DFT results

According to r²SCAN+rVV10 with HSE06 band edges, MoO3 on SiH (remark: unreliable, as it has next to no gap) has a conduction band offset ΔE<sub>c</sub> (positive if lower in SiH) of -2.27 eV. According to r²SCAN+rVV10, ClF<sub>2</sub>In<sub>3</sub> in P2<sub>1</sub>/m has a bulk modulus B<sub>0</sub> of 23 GPa. At the r²SCAN+rVV10 with HSE06 band edges level, ZnO(11-20) (P6<sub>3</sub>mc) on top of Bi<sub>2</sub>SiO<sub>5</sub>(100) (Cmc2<sub>1</sub>) shows a valence band offset ΔE<sub>v</sub> (positive if lower in Bi<sub>2</sub>SiO<sub>5</sub>) of 0.426 eV and a conduction band offset ΔE<sub>c</sub> (positive if lower in Bi<sub>2</sub>SiO<sub>5</sub>) of -0.790 eV. At the r²SCAN+rVV10 level, Fm-3m Cu(111) on P63/mmc Ti2AlC(0001) shows a work of separation (WoS) of 4.23 J m⁻², a shortest nearest-neighbor distance across the interface of 2.44 Å and a ΔΦ (Cu relative to Ti<sub>2</sub>AlC) of 0.0828 eV. According to r²SCAN+rVV10 with HSE06 band edges, the Zr(10-11) (P6<sub>3</sub>/mmc)/MgO(100) (Fm-3m) contact (remark: this method failed a lab check: a barrier's change between two metals on one substrate) has an n-type SBH of 1.95 eV and a p-type SBH of 4.75 eV. At the HSE06+SOC level, MgS/Zn0.25Mg0.75S0.75Te0.25 on GaAs(001) shows a conduction band offset ΔE<sub>c</sub> (positive if lower in MgS) of -0.203 eV, a theoretical E<sub>g</sub>(MgS) of 4.53 eV and a theoretical E<sub>g</sub>(Zn<sub>0.25</sub>Mg<sub>0.75</sub>S<sub>0.75</sub>Te<sub>0.25</sub>) of 2.77 eV. According to DFT-r2SCAN, the B<sub>6</sub>GaTa<sub>2</sub>Zr<sub>2</sub> (010) surface in Cmmm has a specific surface energy of 1.41 J m⁻². According to r²SCAN+rVV10 with HSE06 band edges, NaBr(110) (Fm-3m) on top of LaYO<sub>3</sub>(100) (Pnma) has a valence band offset ΔE<sub>v</sub> (positive if lower in LaYO<sub>3</sub>) of -0.810 eV and a conduction band offset ΔE<sub>c</sub> (positive if lower in LaYO<sub>3</sub>) of -1.83 eV.